DFT results

| formula | symmetry | system | theory | remark | result |
|---|---|---|---|---|---|
| sphalerite zinc telluride | - | tin on the tellurium site, defects of charge -2, ignoring scattering from mobile carriers | HSE06 (partly with r2SCAN force constants) + T-matrix and Boltzmann transport | the same calculation in r2SCAN missed its lab check on dopants that give free carriers; the defect's scattering is probably a little low; the change in the bonds probably reaches beyond the atoms calculated | 300 K lattice thermal conductivity at a defect density of 1E17 cm-3 17.9 W/(m·K); phononic thermal conductivity at room temperature with 1 × 10¹⁸ defects per cubic centimeter 17.9 W/(m·K); lattice thermal conductivity at room temperature for a defect concentration of 1 × 10¹⁹ cm⁻³ 17.2 W/(m·K); κL at room temperature with 1 × 10²⁰ defects/cm³ 13.2 W/(m·K); phonon thermal conductivity at room temperature and a defect density of 1 × 10²¹ cm⁻³ 5.99 W/(m·K) |
| zinc-blende aluminum arsenide | F-43m, cubic | tantalum on the aluminum site, defects of charge +2, ignoring scattering from mobile carriers | PBEsol (partly with r2SCAN force constants) + T-matrix and Boltzmann transport | the same calculation in r2SCAN missed its lab check on dopants that give free carriers; the defect's scattering is probably a little low; from a small supercell, whose images affect the defect strongly | 300 K lattice thermal conductivity at a defect density of 1E17 cm-3 70.0 W/(m·K); phononic thermal conductivity at room temperature with 1 × 10¹⁸ defects per cubic centimeter 65.6 W/(m·K); lattice thermal conductivity at room temperature for a defect concentration of 1 × 10¹⁹ cm⁻³ 47.7 W/(m·K); κL at room temperature with 1 × 10²⁰ defects/cm³ 21.0 W/(m·K); phonon thermal conductivity at room temperature and a defect density of 1 × 10²¹ cm⁻³ 6.84 W/(m·K) |
| BN | F-43m | Zr on B's site, neutral, 1 unpaired electron | PBEsol (partly with r2SCAN force constants) + T-matrix and Boltzmann transport | the same calculation in r2SCAN missed its lab check; leaves out scattering by the defect's spin or reorientation; from a small supercell, whose images affect the defect strongly; the force constants are rough; sensitive to a small gap between the defect's levels | 300 K lattice thermal conductivity at a defect density of 1E17 cm-3 861 W/(m·K); phononic thermal conductivity at room temperature with 1 × 10¹⁸ defects per cubic centimeter 818 W/(m·K); lattice thermal conductivity at room temperature for a defect concentration of 1 × 10¹⁹ cm⁻³ 631 W/(m·K); κL at room temperature with 1 × 10²⁰ defects/cm³ 257 W/(m·K); phonon thermal conductivity at room temperature and a defect density of 1 × 10²¹ cm⁻³ 58.6 W/(m·K) |
| ZnInGaO4 | R3m | Sr on Zn's site, ordered model, neutral, 1e20 defects/cm³, averaged over directions | PBEsol (partly with r2SCAN force constants) + T-matrix and Boltzmann transport | the same calculation in r2SCAN missed its lab check; the real, disordered material conducts heat much less well | lattice thermal conductivity κL at room temperature in the mass-only approximation for defect scattering 22.2 W/(m·K); κ_lat at room temperature with the defect modeled as a pure force-constant perturbation 16.0 W/(m·K) |